| Formula | Space group | System | Functional | Remark | Result |
|---|---|---|---|---|---|
| amorphous In-Ga-Zn oxide (In:Ga:Zn = 5:1:6) | - | In atom (neighbours O at 2.06, 2.15, 2.18 and 2.32 Å; H at 1.81 Å; nearest metal Zn at 3.10 Å; 1.81 Å from the defect) at an O vacancy holding one H (charge -1; as H on metal; the missing O was bonded to 3 In; nearest metals In at 1.9 Å, In at 2.2 Å, In at 2.4 Å, In at 2.5 Å and Ga at 3.6 Å) | HSE06 ΔSCF on r²SCAN geometries | not checked against measurements; a learned potential made the glass; it may ionize in a larger cell; metals trap two of the electrons, and in HSE06 such forms are almost never as stable as charge +1; includes a lasting rearrangement of the glass; without the cell's charged background, about 0.2 eV higher per unit of positive charge | indium 3d core-level binding energy minus its mean value in the film without defects 0.23 eV |
| Mn–As pair (neutral atoms, isolated) | - | lowest state found, impact parameter b = 0, vs. E_cm | scalar-relativistic ωB97M-V | not checked against measurements | minimum approach distance at an energy of 1000 eV 0.544 angstrom; minimum approach distance at an energy of 3000 eV 0.3841 angstrom |
| gaseous WClBr4⁻ | - | anion of: tetrabromochlorotungsten | ωB97M-V//ωB97X-D3(BJ) | - | ground-state spin multiplicity (2S + 1) 3 |
| SiHMe3 adsorbed on bare monoclinic HfO2(-111) | - | intact molecule, surface coverage 0.76 nm^-2 | HSE06-D3//r²SCAN+rVV10 | not checked against measurements | adsorbate binding energy E_b (more negative = stronger binding) -1.05 eV |
| reaction Rh(acac)* → Rh* + acac* on Rh(111) | - | acac: acetylacetonate | RPBE//rev-vdW-DF2 | the saddle has no imaginary mode on a rigid slab | barrier height from the adsorbed reactant to the transition state 0.86 eV |
| fragmentation of adsorbed CH3C(C)CH into CH3CC and CH adspecies on Al-terminated Al3Ti(110) | - | - | harmonic transition-state theory on r²SCAN+rVV10//rev-vdW-DF2 | the same calculation in rev-vdW-DF2 missed its lab check on barriers | log10 of the forward rate constant in s⁻¹ at 200 °C -2.4; log10 of the forward rate constant in s⁻¹ at 300 °C 0.2; log10 of the forward rate constant in s⁻¹ at 400 °C 2.1; log10 of the reverse rate coefficient in s⁻¹ per surface site at 300 °C, for unit coverages of the reacting species 5.3 |
| gas-phase reaction Cu(C5Me5) → Cu + C5Me5 | - | - | ωB97M(2)//PBE0-D3(BJ) | not checked against measurements | bond dissociation enthalpy at 298 K 212.0 kJ mol⁻¹ |
| gas-phase dissociative ionization e⁻ + GaMe2(Me-amd) → GaMe(Me-amd) + CH3⁺ + 2 e⁻ | - | Me-amd: N,N'-dimethylacetamidinato | ωB97M-V//ωB97X-D3(BJ) | not checked against measurements | thermodynamic energy threshold E_thr at 0 K 13.07 eV |
| gas-phase ion-pair formation e⁻ + HfH(vinyl)3 → HfH(vinyl)2⁺ + C2H3⁻ + e⁻ | - | - | B2GP-PLYP-D3(BJ)//ωB97X-D3(BJ) | not checked against measurements | thermodynamic energy threshold E_thr at 0 K 9.35 eV |
| SiC | P63mc | S on C's site at the triple Shockley stacking fault (5,3) on (0001), 4H polytype, Zhdanov numbers counted towards the Si face, charge 0 | PBEsol on rescaled r²SCAN geometries (VASP) | not checked against measurements; the charge may not stay on the guest; a lower structure may be missing | stacking-fault segregation energy (site closest to the fault plane, bulk h-site reference, negative if favorable) -0.719 eV; segregation energy E_seg for the most favorable site near the fault (referenced to the hexagonal site in the bulk, negative values indicate attraction) -1.117 eV |
| otherwise chlorine-terminated Si(001)-2×1 surface | - | reaction SiHCl(g) → SiHCl* (addition to dangling bonds; the Si atom bridges the two sites) at the two atoms of one dimer (bare Si and bare Si), 2.36 nm² supercell | HSE06-D3(BJ)//r²SCAN+rVV10 | its k-points omit Γ, so the gap may be too wide | computed band gap of the thin slab before the reaction step (surface states included) 1.56 eV; highest occupied orbital energy E_HOMO of the unreacted slab (vacuum level at zero) -6.31 eV; lowest unoccupied energy level of the starting slab with respect to vacuum -4.75 eV; computed band gap E_g of the thin slab with its surface states in the product-adsorbed configuration 2.19 eV |
| C2H6 on Si0.5Ge0.5(100)-(2×1):Cl, one Cl on every dimer atom | - | intact molecule, surface coverage 0.82 nm^-2 | r²SCAN+rVV10 | one random arrangement of the alloy | nearest nonbonded approach of adsorbate H to surface Cl 3.12 angstrom; maximum change in C–H bond length upon adsorption 0.002 angstrom; largest-magnitude change in C-C bond length on adsorption (signed) 0.000 angstrom |
| displacement of 3 H2O from [Al(C2H5NO2)(OH)(H2O)4]²⁺(aq) by C2H4NO2⁻(aq) to form [Al(C2H4NO2)2(H2O)2]⁺(aq) | - | ligand, in any protonation state: glycinate | ωB97M-V/C-PCM//B3LYP-D4 with no outer waters | the same calculation in ωB97M-V/SMD missed its lab check | base-10 logarithm of the binding constant K at 25 °C 22.2 |
| the gas-phase ion-pair formation e⁻ + Ni(CO)3(thf) → Ni(CO)3⁻ + THF⁺ + e⁻ | - | thf: tetrahydrofuran | PBE0-D3(BJ)//ωB97X-D3(BJ) | not checked against measurements | thermodynamic energy threshold E_thr at 0 K 8.23 eV |
| interstitial molecular N2 in amorphous In2O3 | - | averaged over sites bordering voids, Fermi level at the bottom of the conduction band, N2 gas as reference | HISS | a learned potential made the glass; not checked against measurements; without dispersion | formation energy in charge state 0 1.32 eV |
| the transition state of the gas-phase ligand exchange WCl6 + Zn(C2H5)2 → W(C2H5)Cl5 + Zn(C2H5)Cl | - | singlet path | ωB97X-V | - | length of the W-Cl bond being cleaved 2.45 angstrom; Mayer bond order of the breaking W–Cl bond 0.79; length of the Zn-C bond being cleaved 2.05 angstrom; Mayer bond order of the breaking Zn–C bond 0.69; r(W–C) for the bond being formed 3.31 angstrom; BO_Mayer(W–C) of the forming bond 0.33 |